Computed values

We ran r²SCAN molecular dynamics on a struck O lattice atom in Si₂N₂O (sinoite structure, c < b < a, PKA bonded to 2 Si, 200-atom supercell, 0 K, recoil along [0.34 -0.12 -1], 70° from the direction to a bonded neighbor, impact parameter 0.9 Å with the N atom 3.4 Å ahead) (remark: this method missed its lab check in oxides; from the kinematics of one head-on collision with a free atom) and found that its minimum incident H ion energy to transfer the threshold displacement energy (any surviving defect) is 46.6 eV, its minimum incident He ion energy to transfer the threshold displacement energy (any surviving defect) is 16.2 eV, its minimum incident B ion energy to transfer the threshold displacement energy (any surviving defect) is 10.8 eV, its minimum incident F ion energy to transfer the threshold displacement energy (any surviving defect) is 10.5 eV, its minimum incident Ar ion energy to transfer the threshold displacement energy (any surviving defect) is 12.7 eV and its minimum incident As ion energy to transfer the threshold displacement energy (any surviving defect) is 17.9 eV. We ran RPBE//rev-vdW-DF2 on Mo–OH bond cleavage in adsorbed Mo(OH), giving Mo* + OH*, on Mo(110) (remark: this method puts whole depositions too far uphill) and found that its ΔE of reaction with adsorbates at infinite separation is -0.25 eV.